DFT results

Compound	Symmetry	Case	Method	Result
V3Ta2TiC6	No. 99	-	r²SCAN+SOC	volume 10 Å³/atom
Cd2Zn3S2Se3	No. 160	(11-20) biaxial strain, ε = -2%	hybrid DFT (HSE06)	theoretical band gap 1.8 eV